PBEsol run on tetragonal Al2BaPo4 (I422) finished: conduction-band effective mass = 0.24 mₑ
TASK run on YBS3 (C2/m) finished: conduction-band effective mass = 0.89 mₑ
PBEsol run on cubic IrSnV (F-43m) finished: conduction-band effective mass = 0.38 mₑ
PBEsol+SOC run on hexagonal MnCN2 (manganese carbodiimide) (P-6m2) (remark: doubtful: the gap is so narrow that the bands may be inverted) finished: conduction-band effective mass = 1.60 mₑ